PBEsol gives Rb2HfBr4I2 (C2/m) (+2.4% uniaxial strain along [010], other dimensions held) (remark: without LO-TO splitting) a highest phonon wavenumber at q = 0 (without LO–TO splitting) of 193 cm^-1.